First-principles data

CSi4Ta2Zr4 (No. 12) / GGA-PBEsol / volume: 18 Å³/atom
CsKAg2F6 (I422) / LDA (remark: doubtful) / volume: 16 Å³/atom
BrCa4SbTe2 (No. 66) / GGA-PBEsol / volume: 31 Å³/atom
ZrPtPd4 (F-43m) / r²SCAN / volume: 16 Å³/atom
MoN4Ti4 (No. 87) / r²SCAN / volume: 10 Å³/atom
Sn2SeTe (I41/amd) / SevenNet-0 (machine-learned potential) / volume: 30 Å³/atom
Fe2Ni5 (C2/c) / GGA-PBEsol / volume: 11 Å³/atom
Li2N12NaNb3Sc6 (No. 42) / MACE-MPA-0 (machine-learned potential) / volume: 11 Å³/atom
InLaSe3Zn (No. 11) / HSE / volume: 31 Å³/atom
HgSeTeZn (No. 5) / Stillinger-Weber (force field) / volume: 28 Å³/atom
Ce2O2S (No. 164) / GGA-PBEsol / volume: 18 Å³/atom
In4AsSb3 (I-42m) / MACE-MPA-0 (machine-learned potential) / volume: 34 Å³/atom